DFT results

1. Cr2CoGaO6 [#146], substitutional Ge on the Co site (GeCo), 1 out of 4: r2SCAN meta-GGA (remark: doubtful: the cells may be in different spin or electronic states, so their differences needn't come from the stated change) unit cell dimension a 4.986 Å, c-axis lattice parameter 13.49 Å, change in cell volume per atom -0.484 %
2. AgCu4Al3 [#51]: r2SCAN meta-GGA unit cell dimension a 8.537 Å, lattice parameter b 5.529 Å, c-axis lattice parameter 4.507 Å
3. A15 Nb3Al [#223], substitutional Ti on the Nb site (TiNb), 1 out of 24: r2SCAN meta-GGA unit cell dimension a 5.178 Å, average distance from the dopant site to its 14 nearest neighbors 3.010 Å, change in cell volume per atom -0.050 %
4. ordered In0.5Al0.5P0.5Sb0.5 [#17], substitutional As on the Sb site (AsSb), x_As = 12.5%: HSE06 hybrid DFT unit cell dimension a 5.987 Å, lattice parameter b 5.991 Å, c-axis lattice parameter 5.972 Å, average distance from the dopant site to its 4 nearest neighbors 2.554 Å, change in cell volume per atom -1.459 %
5. HfZrN2O [#107]: r2SCAN meta-GGA unit cell dimension a 4.002 Å, c-axis lattice parameter 10.96 Å
6. Hf3Ti2W3C4 [#156]: r2SCAN meta-GGA unit cell dimension a 3.123 Å, c-axis lattice parameter 19.83 Å
7. V4AuC3 [#194], substitutional Ga on the Au site (Ga_Au), x_Ga = 16.7%: r2SCAN meta-GGA unit cell dimension a 2.919 Å, c-axis lattice parameter 23.00 Å, average distance from the dopant site to its 12 nearest neighbors 2.863 Å, change in cell volume per atom -0.308 %
8. BaCd, (110) film, about 9 Å thick: DFT (PBEsol) unit cell dimension a 4.148 Å, lattice parameter b 5.867 Å, mean nearest-neighbor separation 3.509 Å, out-of-plane distance between the outermost atoms 5.917 Å
9. YIrBi [P31m], Sc substituting for Y, 1 in 9: r2SCAN meta-GGA unit cell dimension a 7.592 Å, c-axis lattice parameter 3.996 Å, average distance from the dopant site to its 11 nearest neighbors 3.097 Å, change in cell volume per atom -1.096 %
10. Sr2ZnGe2OS6 [#113]: r2SCAN meta-GGA unit cell dimension a 9.449 Å, c-axis lattice parameter 6.204 Å [lab value: a = 9.432 Å (tetragonal)]
11. Mg2Ni3B [#166]: r2SCAN meta-GGA unit cell dimension a 4.835 Å, c-axis lattice parameter 10.22 Å
12. Zr2CuSi4 [#63], substitutional Hf on the Zr site (HfZr) (10-fold site), x_Hf = 25%: r2SCAN meta-GGA unit cell dimension a 3.682 Å, lattice parameter b 32.91 Å, c-axis lattice parameter 3.668 Å, average distance from the dopant site to its 10 nearest neighbors 2.793 Å, change in cell volume per atom -0.784 %
13. ordered GeS0.5Se1.5 [#8], substitutional Te on the Se site (TeSe) (site 1 of 3), 1 out of 18: r²SCAN+D3(BJ) unit cell dimension a 11.13 Å, lattice parameter b 6.073 Å, c-axis lattice parameter 6.178 Å, average distance from the dopant site to its 2 nearest neighbors 2.566 Å, change in cell volume per atom 1.246 %
14. Ba5Ta4O15 [#164], substitutional Ge on the O site (GeO) (site 3 of 3), 1 out of 15: r2SCAN meta-GGA unit cell dimension a 6.002 Å, c-axis lattice parameter 12.25 Å, average distance from the dopant atom to the nearest neighboring atom 2.565 Å, change in cell volume per atom 7.757 %
15. Rb2CdPb [#63]: r2SCAN meta-GGA unit cell dimension a 11.53 Å, lattice parameter b 8.812 Å, c-axis lattice parameter 6.777 Å
16. Cd3Zn4S3Te4 [#160], substitutional Se on the S site (SeS) (site 2 of 3), 1 out of 9: r2SCAN meta-GGA unit cell dimension a 4.244 Å, c-axis lattice parameter 73.64 Å, average distance from the dopant site to its 4 nearest neighbors 2.656 Å, change in cell volume per atom 0.645 %
17. La2AuZn4Al3 [P-4m2]: r2SCAN meta-GGA unit cell dimension a 4.316 Å, c-axis lattice parameter 10.77 Å
18. Ca3PtZn3 [#2], substitutional Ag on the Pt site (AgPt), 1 out of 4: r2SCAN meta-GGA unit cell dimension a 4.289 Å, lattice parameter b 5.793 Å, c-axis lattice parameter 14.54 Å, average distance from the dopant site to its 4 nearest neighbors 2.671 Å, change in cell volume per atom 0.763 %
19. In12Al11GeP20Sb4 [#156]: r2SCAN meta-GGA unit cell dimension a 8.181 Å, c-axis lattice parameter 20.27 Å
20. Mn3RhN [#115], substitutional Ni on the Rh site (NiRh), 1 out of 8: r2SCAN meta-GGA unit cell dimension a 3.941 Å, c-axis lattice parameter 3.878 Å, average distance from the dopant site to its 12 nearest neighbors 2.760 Å, change in cell volume per atom -0.426 %
21. L21 MnFe2Si, substitutional Cu on the Fe site (CuFe), 1 out of 16: DFT (PBEsol) unit cell dimension a 5.532 Å, average distance from the dopant site to its 8 nearest neighbors 2.404 Å, change in cell volume per atom 0.664 %
22. GaSe [#187], substitutional Bi on the Ga site (BiGa) (site 1 of 2), x_Bi = 25%: r²SCAN+D3(BJ) unit cell dimension a 3.767 Å, c-axis lattice parameter 16.50 Å, average distance from the dopant site to its 4 nearest neighbors 2.933 Å, change in cell volume per atom 3.374 %
23. HfCo2Al [Fm-3m]: DFT (PBEsol) unit cell dimension a 5.964 Å [lab value: a = 6.009 Å (L2_1 (Heusler))]
24. Rb2Mn3O4 [#2], substitutional Al on the Mn site (AlMn) (site 2 of 2), 1 out of 12: HSE06 hybrid DFT (remark: not the ground state) unit cell dimension a 5.980 Å, lattice parameter b 6.606 Å, c-axis lattice parameter 8.393 Å, average distance from the dopant site to its 4 nearest neighbors 1.788 Å, change in cell volume per atom -2.359 %
25. HfSe3, substitutional I on the Se site (ISe) (3-fold site) in a sheet, 1 out of 48: r2SCAN meta-GGA unit cell dimension a 3.746 Å, lattice parameter b 5.432 Å, out-of-plane distance between the outermost atoms 6.532 Å, average distance from the dopant atom to the nearest neighboring atom 2.802 Å, change in the in-plane area per atom -0.368 %
26. MnFe3Ni3 [#160], substitutional Co on the Ni site (CoNi) (site 1 of 3), x_Co = 8.33%: DFT (PBEsol) (remark: doubtful) unit cell dimension a 2.442 Å, c-axis lattice parameter 42.19 Å, average distance from the dopant site to its 12 nearest neighbors 2.448 Å, change in cell volume per atom -0.098 %
27. L12 TaRh3, substitutional Cu on the Ta site (CuTa), 1 out of 8: r2SCAN meta-GGA unit cell dimension a 3.854 Å, average distance from the dopant site to its 12 nearest neighbors 2.720 Å, change in cell volume per atom -0.775 %
28. Mg2CuGa8 [#65]: r2SCAN meta-GGA unit cell dimension a 5.912 Å, lattice parameter b 5.916 Å, c-axis lattice parameter 10.88 Å
29. Cs3IrF6 [#12], substitutional Ba on the Cs site (BaCs) (6-fold site), 1 out of 9: DFT (PBEsol) unit cell dimension a 11.39 Å, lattice parameter b 6.385 Å, c-axis lattice parameter 6.770 Å, average distance from the dopant site to its 6 nearest neighbors 2.538 Å, change in cell volume per atom -1.093 %
30. NbRu2Al [#225], substitutional Cr on the Al site (CrAl), 1 out of 8: r2SCAN meta-GGA unit cell dimension a 6.157 Å, average distance from the dopant site to its 8 nearest neighbors 2.671 Å, change in cell volume per atom 0.156 %
31. CoAl11 [#164]: DFT (PBEsol) unit cell dimension a 2.820 Å, c-axis lattice parameter 26.98 Å
32. Hf4ZrTiN6 [#2]: r2SCAN meta-GGA unit cell dimension a 3.184 Å, lattice parameter b 5.513 Å, c-axis lattice parameter 8.400 Å